Relaxed structures from a DFT study of Si on Y's site next to a vacancy of O in Y2O3 (Ia-3)

They can include metastable forms, forms that only their symmetry keeps from distorting, and reference structures, such as a clean host or a free molecule. Many lattices were held, and may come from another functional. Learned potentials proposed many of the starting structures, and made any amorphous part.

A supercell with the defect (47 O, 1 Si and 31 Y atoms, charge +3), relaxed in r2SCAN:
79
Lattice="0 10.6089 0 0 0 -10.6089 -10.6089 0 0" pbc="T T T"
Y -5.291 0.064 -10.585
Y -5.258 5.306 -10.6
Y -2.655 7.649 -10.602
Y -0.066 0.121 -10.544
Y -7.809 8.235 -10.491
O -9.076 6.683 -9.571
O -1.46 9.295 -9.62
O -6.824 1.371 -9.546
O -3.805 3.934 -9.539
O -9.539 3.771 -9.264
O -9.209 9.559 -9.32
O -1.029 1.516 -9.247
O -4.243 6.817 -9.218
O -6.309 9.097 -9.232
O -3.938 1.057 -9.12
O -6.68 4.247 -9.14
O -1.353 6.374 -9.131
Y -5.302 2.657 -8.254
Y -10.593 7.966 -8.317
Y -8.285 5.294 -7.96
Y -7.629 0.007 -7.948
Y -2.335 0.002 -7.942
Y -2.968 5.312 -7.946
Y -10.603 2.672 -7.603
Y -5.279 7.929 -7.587
O -9.261 0.99 -6.846
O -1.367 4.257 -6.784
O -6.685 6.342 -6.76
O -3.961 9.579 -6.773
O -4.247 3.804 -6.666
O -9.537 6.841 -6.668
O -1.039 9.13 -6.697
O -6.37 1.46 -6.626
O -9.101 3.935 -6.377
O -1.524 1.369 -6.348
O -3.803 6.676 -6.328
O -6.866 9.22 -6.323
Y -0.052 0.105 -5.284
Y -8.025 2.317 -5.299
Y -2.67 2.988 -5.286
Y -10.601 5.297 -5.32
Y -5.287 5.264 -5.29
Y -7.881 7.56 -5.297
Y -2.651 8.31 -5.317
Y -5.34 10.559 -5.29
O -1.457 6.715 -4.252
O -3.915 1.364 -4.241
O -9.773 1.729 -4.171
O -6.806 3.864 -4.233
O -1.087 3.865 -3.918
O -6.326 6.749 -3.919
O -4.261 9.11 -3.917
O -3.941 4.241 -3.762
O -9.218 6.41 -3.809
O -1.356 9.57 -3.813
O -6.964 0.858 -3.544
O -8.903 9.5 -3.405
Y -0.052 7.922 -3.062
Y -5.326 2.655 -2.963
Y -2.317 5.308 -2.66
Y -3.014 0.002 -2.647
Y -7.61 5.28 -2.647
Si -7.976 10.588 -2.54
Y 0 2.64 -2.418
Y -5.295 7.932 -2.333
O -6.949 9.666 -1.563
O -8.879 0.915 -1.474
O -1.348 1.057 -1.494
O -9.208 4.148 -1.507
O -3.89 6.395 -1.493
O -4.259 1.504 -1.368
O -6.324 3.833 -1.36
O -0.911 6.945 -1.353
O -1.494 3.972 -1.056
O -6.763 6.702 -1.055
O -3.902 9.25 -1.044
Y -2.666 2.363 -0.013
Y -7.884 2.994 -0.001
Y -10.588 5.28 -0.005

A supercell with the defect (47 O, 1 Si and 31 Y atoms, charge +3), relaxed in HSE06:
79
Lattice="0 10.6089 0 0 0 -10.6089 -10.6089 0 0" pbc="T T T"
Y -5.289 0.068 -10.582
Y -7.875 3.01 -10.601
Y -5.255 5.309 -10.601
Y -2.652 7.646 -10.605
Y -0.074 0.121 -10.536
Y -7.803 8.235 -10.481
O -9.075 6.684 -9.57
O -1.459 9.293 -9.614
O -6.821 1.377 -9.545
O -3.808 3.935 -9.539
O -9.538 3.779 -9.261
O -9.213 9.554 -9.321
O -1.032 1.518 -9.245
O -4.24 6.817 -9.221
O -6.313 9.104 -9.228
O -3.938 1.058 -9.123
O -6.678 4.25 -9.141
O -1.354 6.376 -9.137
Y -5.299 2.659 -8.256
Y -10.595 7.966 -8.319
Y -8.288 5.295 -7.96
Y -7.626 0.012 -7.944
Y -2.334 0.004 -7.939
Y -2.97 5.313 -7.949
Y -10.603 2.677 -7.602
Y -5.275 7.93 -7.587
O -9.261 0.997 -6.845
O -1.368 4.257 -6.782
O -6.681 6.342 -6.761
O -3.959 9.576 -6.769
O -4.246 3.806 -6.667
O -9.536 6.838 -6.671
O -1.041 9.138 -6.699
O -6.373 1.456 -6.626
O -1.528 1.373 -6.351
O -9.103 3.937 -6.379
O -3.805 6.677 -6.335
O -6.864 9.217 -6.325
Y -0.062 0.119 -5.287
Y -8.032 2.317 -5.298
Y -2.671 2.994 -5.287
Y -10.602 5.296 -5.322
Y -5.284 5.263 -5.291
Y -7.874 7.547 -5.308
Y -2.65 8.312 -5.319
Y -5.339 10.555 -5.292
O -1.455 6.713 -4.256
O -3.924 1.364 -4.238
O -9.788 1.745 -4.183
O -6.801 3.859 -4.23
O -1.09 3.872 -3.917
O -6.33 6.741 -3.92
O -4.259 9.109 -3.918
O -3.939 4.241 -3.765
O -9.217 6.409 -3.818
O -1.359 9.567 -3.818
O -6.97 0.848 -3.536
O -8.915 9.499 -3.409
Y -0.056 7.915 -3.075
Y -5.324 2.659 -2.962
Y -2.313 5.306 -2.662
Y -3.02 0.002 -2.648
Y -7.607 5.279 -2.647
Si -7.985 10.576 -2.54
Y -0.001 2.641 -2.42
Y -5.293 7.927 -2.334
O -6.96 9.651 -1.563
O -8.891 0.896 -1.478
O -1.35 1.059 -1.488
O -9.205 4.141 -1.504
O -3.887 6.395 -1.492
O -4.257 1.504 -1.366
O -6.325 3.84 -1.359
O -0.907 6.943 -1.36
O -1.49 3.973 -1.057
O -6.759 6.703 -1.053
O -3.91 9.25 -1.048
Y -2.665 2.363 -0.013
Y -10.586 5.282 -0.007

A supercell with the defect (47 O, 1 Si and 31 Y atoms, charge +3), relaxed in PBEsol:
79
Lattice="0 10.6089 0 0 0 -10.6089 -10.6089 0 0" pbc="T T T"
Y -5.286 0.068 -10.583
Y -7.877 3.008 -10.601
Y -5.258 5.309 -10.601
Y -2.656 7.642 -10.605
Y -0.072 0.122 -10.535
Y -7.8 8.241 -10.48
O -9.083 6.686 -9.571
O -1.456 9.293 -9.615
O -6.813 1.377 -9.54
O -3.813 3.934 -9.537
O -9.537 3.785 -9.258
O -9.209 9.556 -9.316
O -1.033 1.512 -9.241
O -4.24 6.811 -9.219
O -6.309 9.106 -9.227
O -3.934 1.061 -9.127
O -6.681 4.248 -9.145
O -1.356 6.378 -9.141
Y -5.299 2.659 -8.26
Y -10.594 7.966 -8.324
Y -8.294 5.296 -7.962
Y -7.621 0.012 -7.942
Y -2.329 0.002 -7.939
Y -2.974 5.313 -7.948
Y -10.602 2.675 -7.598
Y -5.276 7.929 -7.582
O -9.257 0.998 -6.838
O -1.37 4.254 -6.779
O -6.685 6.341 -6.758
O -3.958 9.578 -6.768
O -4.244 3.811 -6.668
O -9.535 6.829 -6.676
O -1.043 9.139 -6.702
O -6.372 1.456 -6.627
O -1.517 1.374 -6.35
O -9.109 3.933 -6.379
O -3.81 6.678 -6.334
O -6.853 9.214 -6.328
Y -0.058 0.115 -5.285
Y -8.028 2.316 -5.298
Y -2.67 2.995 -5.287
Y -10.601 5.295 -5.322
Y -5.285 5.264 -5.29
Y -7.877 7.548 -5.309
Y -2.651 8.316 -5.319
Y -5.336 10.557 -5.292
O -1.454 6.711 -4.258
O -3.918 1.366 -4.238
O -9.774 1.731 -4.17
O -6.797 3.864 -4.229
O -1.089 3.866 -3.917
O -6.331 6.743 -3.919
O -4.258 9.114 -3.917
O -3.937 4.239 -3.77
O -9.217 6.409 -3.822
O -1.363 9.563 -3.823
O -6.96 0.863 -3.552
O -8.92 9.492 -3.414
Y -0.059 7.912 -3.073
Y -5.322 2.659 -2.967
Y -2.311 5.306 -2.66
Y -3.02 0.001 -2.648
Y -7.606 5.28 -2.647
Si -7.987 10.587 -2.544
Y 0 2.641 -2.411
Y -5.294 7.93 -2.331
O -6.953 9.657 -1.553
O -8.897 0.918 -1.468
O -1.353 1.061 -1.484
O -9.206 4.142 -1.499
O -3.892 6.397 -1.489
O -4.255 1.5 -1.368
O -6.326 3.84 -1.361
O -0.926 6.928 -1.368
O -1.489 3.971 -1.059
O -6.758 6.703 -1.055
O -3.907 9.249 -1.049
Y -2.666 2.358 -0.014
Y -10.588 5.281 -0.008

A supercell with the defect (47 O, 1 Si and 31 Y atoms, charge +3), relaxed in RPBE:
79
Lattice="0 10.6089 0 0 0 -10.6089 -10.6089 0 0" pbc="T T T"
Y -5.287 0.064 -10.585
Y -7.885 2.994 -10.605
Y -5.259 5.308 -10.6
Y -2.654 7.651 -10.599
Y -0.069 0.117 -10.548
Y -7.815 8.238 -10.497
O -6.832 1.366 -9.555
O -9.071 6.682 -9.575
O -1.467 9.3 -9.62
O -3.8 3.938 -9.542
O -1.02 1.524 -9.252
O -9.543 3.767 -9.264
O -9.214 9.561 -9.318
O -4.248 6.823 -9.219
O -6.309 9.087 -9.239
O -3.939 1.051 -9.115
O -6.68 4.251 -9.132
O -1.35 6.37 -9.12
Y -5.301 2.657 -8.254
Y -10.592 7.968 -8.316
Y -7.631 0.006 -7.95
Y -8.284 5.301 -7.957
Y -2.331 0.003 -7.937
Y -2.968 5.314 -7.945
Y -10.6 2.673 -7.6
Y -5.282 7.93 -7.586
O -9.262 0.984 -6.854
O -1.364 4.262 -6.787
O -6.686 6.345 -6.762
O -3.963 9.585 -6.781
O -4.252 3.798 -6.662
O -9.543 6.855 -6.659
O -1.031 9.125 -6.692
O -6.364 1.47 -6.628
O -9.095 3.941 -6.371
O -1.523 1.365 -6.339
O -3.797 6.675 -6.322
O -6.877 9.23 -6.319
Y -0.038 0.098 -5.28
Y -8.02 2.321 -5.303
Y -2.668 2.987 -5.286
Y -10.599 5.301 -5.318
Y -5.29 5.269 -5.289
Y -7.889 7.577 -5.287
Y -2.648 8.312 -5.316
Y -5.338 10.561 -5.293
O -3.906 1.364 -4.246
O -9.765 1.73 -4.171
O -6.808 3.868 -4.236
O -1.46 6.717 -4.245
O -1.083 3.859 -3.918
O -6.328 6.759 -3.921
O -4.264 9.103 -3.921
O -3.941 4.249 -3.754
O -9.222 6.405 -3.797
O -1.351 9.576 -3.802
O -6.948 0.864 -3.555
O -8.892 9.487 -3.467
Y -0.05 7.926 -3.055
Y -5.325 2.657 -2.965
Y -2.318 5.308 -2.66
Y -3.013 0.002 -2.649
Y -7.614 5.278 -2.645
Si -7.977 10.578 -2.564
Y 0.001 2.636 -2.42
Y -5.296 7.932 -2.333
O -6.945 9.642 -1.583
O -8.888 0.891 -1.477
O -1.347 1.054 -1.502
O -9.21 4.14 -1.511
O -3.889 6.394 -1.496
O -4.262 1.51 -1.365
O -6.321 3.824 -1.355
O -0.888 6.973 -1.332
O -6.774 6.693 -1.052
O -1.501 3.982 -1.05
O -3.893 9.253 -1.041
Y -2.664 2.365 -0.015
Y -10.585 5.281 -0.003
